First-principles data

| Crystal | Space group | Case | Theory | Energy of substitution [eV] |
|---|---|---|---|---|
| YWN2 | Pnma | O substituting for N (next to 3 W and 3 Y), 1 in 16 | PBEsol | -1.57 |
| nickel chromium titanium oxide NiCr₂TiO₆ | R3, no. 146 | bismuth incorporated on the titanium sublattice (Bi_Ti), 1 of 4 replaced | r2SCAN | 7.69 |